Computed values

At the SevenNet-l3i5 (machine-learned potential) level, LuScTa2O8 (space group P2) (remark: without LO-TO splitting) shows a highest zone-center phonon frequency of 797 cm⁻¹.

At the CHGNet 0.3.0 (machine-learned potential) level, cubic Laves phase Co2Ti (remark: without LO-TO splitting) shows a highest zone-center phonon frequency of 290 cm⁻¹.